{"formula": "the aqueous cleavage of the Si-H bond of SiH2(OH)-H by HF2⁻", "case": "3 further explicit waters, etchant at 1 mol/L, associative path", "xc": "PBE0-D3(BJ)/SMD//B3LYP-D4", "remark": "this method missed its lab check", "Gibbs energy of activation at 25 °C taken as the largest increase from the reactants or any preceding minimum [kJ mol⁻¹]": 50.3, "lg(k/s⁻¹) per bond from Eyring theory at 25 °C and c(etchant) = 1 mol/L": 4.0}
{"formula": "splitting in aqueous solution, by the F⁻ anion with the NH₄⁺ cation, of the Si–N bond in the Si(NHSiH₃)₂(OH)-NHSiH₃ cluster used to model silicon nitride", "case": "3 extra explicit H2O, [preassociated etchant] = 1 M, associative mechanism", "xc": "ωB97M-V/SMD//B3LYP-D4", "remark": "this method missed its lab check; ωB97M-V's Si-N barriers are far below those from measured etch rates", "Gibbs energy of activation at 25 °C taken as the largest increase from the reactants or any preceding minimum [kJ mol⁻¹]": 44.5, "log₁₀(k_TST/s⁻¹) per bond (25 °C, [preassociated etchant] = 1 M)": 5.0}
{"formula": "the aqueous cleavage of the Si-Br bond of Si(SiH3)3-Br (a cluster model of silicon after a halogen's etch) by acid hydrolysis with H3O⁺", "case": "4 further explicit waters, etchant at 1 mol/L, associative path", "xc": "r2SCAN-D4/SMD//B3LYP-D4", "remark": "this method missed its lab check; rough, as its top isn't a saddle; probably too high, as the hydronium must stay beside the bond", "Gibbs energy of activation at 25 °C taken as the largest increase from the reactants or any preceding minimum [kJ mol⁻¹]": 53.4, "lg(k/s⁻¹) per bond from Eyring theory at 25 °C and c(etchant) = 1 mol/L": 3.4}
{"formula": "Si-O bond breaking by acid hydrolysis (H₃O⁺, aqueous) in the Si(OSiH₃)F₂-OSiH₃ cluster model of SiO₂", "case": "1 extra explicit H2O, 1 M etchant, associative mechanism", "xc": "LC-ωPBE-D3(BJ)/SMD//B3LYP-D4", "remark": "this method missed its lab check; with so few waters the barrier may be far off", "Gibbs energy of activation at 25 °C taken as the largest increase from the reactants or any preceding minimum [kJ mol⁻¹]": 104.3, "lg(k/s⁻¹) per bond from Eyring theory at 25 °C and c(etchant) = 1 mol/L": -5.5}